Calculated properties

Compound  Space group  Functional  Hydrogen adsorption energy E_ads at the HSE06-D4 level [eV]  Chlorine adsorption energy E_ads at the HSE06-D4 level [eV]  E_ads(H) − E_ads(Cl) (HSE06+D4) [eV]
(0001)-oriented Al1 C2 Nb4 surface  P63/mmc  the study of adsorption in HSE06+D4 (starting from r²SCAN's structures)  -1.50  -3.07  1.57